Simulation summary

| crystal | space group | case | theory | remark | result |
|---|---|---|---|---|---|
| Mo(110) with 3.6 Cl per nm² on its terrace | - | etch step *MoOCl2 + *Cl → MoOCl3(g) (the Mo is an adatom, and takes Cl from the terrace), 1.12 nm² cell | rev-vdW-DF2//r²SCAN+rVV10 | not checked against measurements; the product is barely a minimum | reaction energy with the products still adsorbed 0.74 eV |
| am-InGaZnO4 | - | In atom (bonded to 5 O; 3.86 Å from the defect) at an O vacancy (charge 0; the missing O was bonded to 1 In, 1 Ga and 1 Zn; nearest metals In at 1.6 Å, Ga at 1.7 Å, Zn at 2.2 Å, Zn at 3.0 Å and Ga at 3.6 Å) | LAK on r²SCAN geometries | such values missed their lab check, which had only other elements; a learned potential made the glass | indium-115 quadrupolar coupling C_Q 180 MHz |
| TS of the oxidative addition Pt(CH3)2(g) + CH3OH(g) → PtH(CH3O)(CH3)2(g) | - | singlet reaction channel | ωB97X-D3(BJ) | - | abs(ν_imag) 919 cm-1; Hirshfeld charge of the first reactant fragment 0.21 e |
| beta-Ga2O3 | C2/m | N in an interstitial position, spin-polarized, total moment 1 μB at charge state +2 and 2 μB at charge state +1, not the lowest-energy structure but a metastable one at charge state +2 | HISS | such values missed their lab check | Franck–Condon shift dFC in charge state +2, from the geometry of charge state +1 1.88 eV; dimensionless Huang–Rhys coupling constant S for the defect relaxing in charge state +2 from its charge +1 geometry 70; effective phonon energy at charge +2, +2/+1 configuration coordinate 24 meV; Franck–Condon shift dFC in charge state +1, from the geometry of charge state +2 1.91 eV; dimensionless Huang–Rhys coupling constant S for the defect relaxing in charge state +1 from its charge +2 geometry 66; effective phonon energy at charge +1, +2/+1 configuration coordinate 26 meV |
| bare Mo(110) versus AlN(0001), with NH2 on three in four of the top Al atoms and NH3 on the rest | - | initial uptake of MoO2Cl2 after the inhibitor (dimethylamino)trimethylsilane (100 Pa; a layer with a one-molecule gap in each cell wherever it stays), precursor at 10 Pa | transition-state theory on optB88-vdW//r²SCAN+rVV10 (no better than guessing on published processes) | r2SCAN+rVV10 missed its lab check on sticking probabilities; first steps on ideal surfaces, not a film's selectivity; the limits are for a further step that takes 1 s or no time; this approach missed its lab check on selectivity; uptake on AlN is rough; uptake on Mo(110) may be too high | lower limit of the common logarithm of the Mo(110)-to-AlN uptake-rate ratio at 250 °C 3.0; lower limit of the common logarithm of the Mo(110)-to-AlN uptake-rate ratio at 400 °C 3.7; lower limit of the common logarithm of the Mo(110)-to-AlN uptake-rate ratio at 550 °C 4.0; upper limit of log10(R_Mo(110)/R_AlN) for uptake at 250 °C 6.0; upper limit of log10(R_Mo(110)/R_AlN) for uptake at 400 °C 5.9; upper limit of log10(R_Mo(110)/R_AlN) for uptake at 550 °C 5.9 |
| gas-phase ion-pair formation e⁻ + Se(NH2)(OiPr) → Se(NH2)⁻ + OiPr⁺ (rearranged) + e⁻ | - | - | PBE0-D3(BJ)//ωB97X-D3(BJ) | not checked against measurements | thermodynamic threshold energy at 0 K 6.56 eV |
| pristine α-Al2O3(0001) | - | ordered monolayer of the carboxylic acid C3H6O2 (R-COOH → RCOO* + H*, R = ethyl, H* on a surface anion), 3.41 molecules/nm², 2 per cell | rev-vdW-DF2 | this kind of calculation missed its lab check; such changes were mostly too negative; a surface atom has sunk, which raises the work function, and another form may be as low | work function shift ΔΦ on coating (vacuum-level step, excluding band bending) 0.35 eV |
| interstitial Cu at the Σ5 (001) twist grain boundary in diamond-cubic Si | - | most stable site, charge +1, one solute atom per 1.48 nm² | DFT (r2SCAN) | no finite-size charge correction | smallest Cu-Si spacing around the Cu solute 2.41 angstrom; V_Vor(Cu solute) 15.5 Å3 |